First-principles data

HSE06 hybrid DFT gives a random solid solution of In0.633Y0.367N (P6_3mc) a calculated band gap with SOC of 1.81 eV. r²SCAN with HSE06 band edges predicts that Ca-site Li in beta-calcium tetraborate (under the most favorable growth conditions for the defect) (remark: further charges may be stable) has a formation energy E_f of the defect with charge +1 for a Fermi level at the top of the valence band of 2.56 eV, a formation energy E_f of the defect with charge 0 for a Fermi level at the top of the valence band of 1.73 eV and a formation energy E_f of the defect with charge -1 for a Fermi level at the top of the valence band of 3.39 eV. HSE06 hybrid DFT predicts that a C self-interstitial neighboring C-site Cl in 4H-carborundum (P6_3mc) (remark: Cl_C–C_i(0) has rearranged away from the named sites) has a net magnetic moment of the defect with charge 0 of 1 Bohr magnetons. r²SCAN with HSE06 band edges predicts that Li on Zn's site in LiNbO3-type ZnSnO3 (R3c) has an E_ZPL (electron capture, initial charge 0) of 2.35 eV, a Franck–Condon shift for electron capture at charge 0 of 1.11 eV, a mean phonon energy of the q → q − 1 electron-capture transition with q = 0 of 49 meV, a Huang–Rhys factor (lower bound) for electron capture in the 0 charge state of 22.5, a classical activation energy for non-radiative electron capture by a centre of charge 0 of 0.35 eV and an Eem (radiative e⁻ capture, initial charge 0) of 1.24 eV. HSE06 hybrid DFT gives the (010) surface of La2MnGaO6 (P21/c) (ending in 2 O over La, from the bulk band edges) a conduction band minimum below the vacuum level of 3.09 eV. r2SCAN meta-GGA gives the AgSmSi (10-10) surface (P-62m) (outermost layer a half layer of Ag, subsurface Si and, on the other side, outermost layer a half layer of Ag, subsurface AgSmSi) an avg. surface energy γs of 1.43 J m⁻² and a mean direction-averaged surface stress (tensile positive) of 0.6 N/m. r2SCAN meta-GGA gives the neutral As vacancy in InPd5As (P4/mmm) (arsenic chemical potential at its upper limit) a defect formation energy of 3.17 eV. r2SCAN meta-GGA gives the CuLuSrSe3 (0 0 1) surface (Cmcm) (outermost layer a half layer of SrCuSe, subsurface Se) an occupied surface-state energy relative to the VBM of 0.41 eV and a direction-averaged surface stress (tensile positive) of 0.0 N/m.